r2SCAN+rVV10 run on GaBa₃N₃ (P6₃/m), (0001) face finished: ionization potential (IP) = 2.9 eV